Simulation summary

With r2SCAN molecular dynamics, we obtain for the recoil ejection of Cl from the surface of H-terminated Si(100)-(2×1) (one H per dimer atom) after addition of 0.8 HCl per nm² (kick along the outward normal to the Cl atom, which has 1 Cl-Si bond to the surface and is outermost, 1.18 nm² cell at 0 K) (remark: this method missed its lab check on differences between elements' cohesive energies) a recoil energy threshold of 4.93 eV and a ratio of the recoil energy threshold to the removal energy with atoms held fixed of 1.19.
Calculations on the recoil ejection of Cl from the surface of initially clean TiN(100) with 8.4 Cl atoms added per nm² (kick along the outward normal to the Cl atom, which has 1 Cl-Ti bond to the surface and is outermost, 0.71 nm² cell at 0 K) with r2SCAN molecular dynamics (remark: not checked against measurements) yield a recoil energy threshold of 3.65 eV and a ratio of the recoil energy threshold to the removal energy with atoms held fixed of 1.02.
With r2SCAN molecular dynamics, we obtain for the recoil ejection of O from the surface of amorphous SiO2 with 4.1 Si-CH3 per nm² (kick along the outward normal to the O atom, which has 2 O-Si bonds to the surface and lies 1.86 Å below the highest atom, 1.45 nm² cell at 0 K) (remark: not checked against measurements; a learned potential made the glass) a recoil energy threshold of 10.2 eV and a ratio of the recoil energy threshold to the removal energy with atoms held fixed of 1.13.
With r2SCAN molecular dynamics, we obtain for the recoil ejection of F from the surface of fluorinated monoclinic HfO2(001), with 7.6 bridging F per nm² (kick 25° from the outward normal at a random open azimuth to the F atom, which has 2 F-Hf bonds to the surface and is outermost, 1.06 nm² cell at 0 K) (remark: not checked against measurements; the fragment may still share charge with the slab where its flight was stopped) a recoil energy threshold of 9.57 eV and a ratio of the recoil energy threshold to the removal energy with atoms held fixed of 1.30.
With r2SCAN molecular dynamics, we obtain for the recoil ejection of H from the surface of pristine Cu(111) after an uptake of 6.1 H atoms nm⁻² (kick along the outward normal to the H atom, which has 3 H-Cu bonds to the surface and is outermost, 0.66 nm² cell at 0 K) (remark: this method missed its lab check on differences between elements' cohesive energies) a recoil energy threshold of 2.75 eV and a ratio of the recoil energy threshold to the removal energy with atoms held fixed of 1.01.
Calculations on the recoil ejection of GeH2 from the surface of Si0.5Ge0.5(100)(2×1) with one H at each end of every dimer, after taking up 3.3 × 10¹⁴ HF/cm² (kick along the outward normal to the group GeH2 as a whole, which has 2 Ge-Si bonds to the surface and whose Ge lies 3.16 Å below the highest atom, 1.22 nm² cell at 0 K) with r2SCAN molecular dynamics (remark: not checked against measurements) yield a recoil energy threshold of 6.20 eV and a ratio of the recoil energy threshold to the removal energy with atoms held fixed of 1.35.
With r2SCAN molecular dynamics, we obtain for the recoil ejection of Cl from the surface of pristine Ru(0001) after an uptake of 11.9 Cl atoms nm⁻² (kick along the outward normal to the Cl atom, which has 1 Cl-Ru bond to the surface and is outermost, 0.76 nm² cell at 0 K) (remark: this method missed its lab check on differences between elements' cohesive energies) a recoil energy threshold of 2.85 eV and a ratio of the recoil energy threshold to the removal energy with atoms held fixed of 1.00.